Computed values

| Formula | Case | Theory | Remark | Result |
|---|---|---|---|---|
| clean RuAl(110) | surface Ru atom (bonded to 6 Al and 4 Ru, and to N of the adsorbate; 0.2 Å above the adsorbate-free surface's top heavy atom) beside intact adsorbed N2, surface coverage 1.00 nm⁻² | RPBE ΔSCF on r2SCAN+rVV10 geometries | its lab check passed, but had no case like this; its calibration, in a metal, may not carry over | Ru 3d5/2 core-electron binding energy (CEBE) from EF on a scale anchored to one measured line 279.12 eV |
| Ru(0001) (clean surface) | surface Ru atom (bonded to 9 Ru, and to C of the adsorbate; level with the adsorbate-free surface's top heavy atom; one of 3 alike) beside reacted Hf(MeCp)2Me(OMe) (split into C13H17HfO (on Ru) and CH3 (on Ru)), surface coverage 0.63 nm⁻² | r2SCAN ΔSCF on r2SCAN+rVV10 geometries | its lab check passed, but had no case like this; other products may be lower | Ru 3d5/2 core-electron binding energy (CEBE) from EF on a scale anchored to one measured line 279.70 eV; ΔBE(Ru 3d5/2) vs. the substrate peak -0.29 eV; ΔBE_initial(Ru 3d5/2) vs. substrate peak -0.23 eV; final-state term of ΔEB(Ru 3d5/2) relative to the substrate peak -0.06 eV |
| α-cristobalite SiO2(101) surface with 4.9 single silanol groups per nm² | Ru atom (in C8H8O2Ru; bonded to 6 C, and to O of the surface) of the adsorbed product of the step Ru(chd)(CO)3 → Ru(chd)(CO)2* + CO (chd = 1,3-cyclohexadiene), surface coverage 0.61 nm⁻² | HSE06 ΔSCF on r2SCAN+rVV10 geometries | its lab check passed, but had no case like this; its calibration, in a metal, may not carry over; the product may have lower forms; less sure for a transition metal in a compound | BE(Ru 3d5/2) relative to E_vac of the surface prior to adsorption (single-line experimental calibration) 286.34 eV |